DFT (r2SCAN) predicts that rubidium magnesium vanadium oxide (RbMgVO4) in F-43m has an electron band mass of 3.30 m_0. DFT (r2SCAN) gives BaMg4Sn3 in P4/mmm a magnitude of the Mg quadrupole coupling constant of 1.19 MHz and a maximum magnesium nuclear quadrupole resonance (NQR) frequency of 0.356 MHz. r²SCAN+rVV10 predicts that RbSbS6 in P21/c has an E_above_hull of 5 meV per atom, an atomisation energy per atom of 3.19 eV atom⁻¹, a volumetric mass density of 3.02 g/cc and a formation enthalpy with spin-orbit coupling of -0.430 eV atom⁻¹. DFT (r2SCAN) gives barium titanium iridium oxide (Ba4TiIrO8) in Cmmm a hydrostatic pressure coefficient of the energy gap of -18.8 meV/GPa, a computed derivative of the band gap with respect to ln V of 2.18 eV, a computed aV (lowest direct gap) of 2.16 eV, a relative change in magnetic moment per unit volumetric strain, (dM/M)/(dV/V) of 0.19 and a bulk modulus B of 116 GPa. r²SCAN+rVV10 gives Mg2Cd2TeSe3 in C2 a conduction-band density-of-states effective mass of 0.17 m_0, an effective density of states at the conduction band edge at 300 K of 1.8e+18 cm⁻³, an energy separation between the two lowest conduction bands of 1.38 eV, a mh of 0.91 m_0, a mh* (DOS) of 1.5 m_0 and a 300 K effective density of valence-band states NV of 4.5e+19 cm⁻³. r²SCAN+rVV10 predicts that lead tin bromide (PbSnBr4) in P2/m has a mh* (DOS) of 2.2 m_0, a 300 K effective density of valence-band states NV of 8.4e+19 cm⁻³ and an energy separation between the two highest valence bands of 0.60 eV. DFT (r2SCAN) predicts that magnesium tantalum oxide (Mg2Ta2O7) in P-1 has a Ta 5d electron count per atom (filled states) of 2.3, a Ta 5d-band center vs. VBM (occupied states) of -3.39 eV, an O 2p electron count per atom (filled states) of 5.1 and an O 2p-band center vs. VBM (occupied states) of -1.98 eV. DFT (r2SCAN) predicts that Nb2PtGa in Pmmm has a Fermi-level DOS projected onto Nb 4d orbitals (per eV per Nb atom) of 0.84, a Fermi-level DOS projected onto Pt 5d orbitals (per eV per Pt atom) of 0.43, a Fermi-level DOS projected onto Ga 4s orbitals (per eV per Ga atom) of 0.075 and a Fermi-level DOS projected onto Ga 4p orbitals (per eV per Ga atom) of 0.23. r²SCAN+rVV10 shifted to the HSE06 gap predicts that potassium sodium indium chloride (KNa2In3Cl6) in C2/m has a n(0) of 1.94, an electronic contribution to the dielectric constant of 3.78, a n at 589 nm of 2.03, a birefringence Δn at long wavelengths of 0.007, a birefringence value (Δn) at λ = 589 nm of 0.030 and a νd of 14. r²SCAN+rVV10 shifted to the HSE06 gap predicts that Ba5Sb2AsO in Cmc2_1 has a na(589 nm) of 3.40, a refractive index nb at 589 nm of 3.25 and an index of refraction for c-polarized light (589 nm) of 2.87. r²SCAN+U predicts that Ba2CoTeO6 in Fm-3m has an electron band mass of 0.32 m_0. DFT (r2SCAN) gives thallium indium sulfide (TlIn5S7) in P2_1/m an E_f of -0.74 eV atom⁻¹. r²SCAN+rVV10 predicts that Ba5La3Se8 in R-3m has a mean ε2 over 800–2500 nm (interband only, no Drude term) of 1.1. DFT (r2SCAN) gives intermetallic Pd3AuBi in P2_1/m a B0 of 139 GPa. DFT (r2SCAN) predicts that intermetallic Fe2Pt9Ag in P4/mmm has an intraband plasma frequency of 5.14 eV, a Fermi velocity vF (rms) of 4.60 ×10⁵ m/s, a figure of merit ρ0λ of 10.1 ×10⁻¹⁶ Ω m², a min. plasma freq. of 4.69 eV, a Drude plasma energy (maximum over directions) of 5.34 eV and a ρλ along the most favorable axis of 9.16 ×10⁻¹⁶ Ω m². r²SCAN with spin–orbit coupling predicts that KTeOF3 in P21 has a VB spin splitting of 0.00 meV and a spin splitting of the conduction band of 33 meV.